Calculated properties

At the r2SCAN+rVV10 level, Sm₆Ni₂₀As₁₃ in P6̄, No. 174 shows an ω_p,max of 2.81 eV and a plasma frequency ratio (largest/intermediate) of 1.9.
According to r2SCAN+rVV10, NbNiTe₅ in Cmcm, No. 63 has an ω_p,max of 4.05 eV and a plasma frequency ratio (largest/intermediate) of 1.5.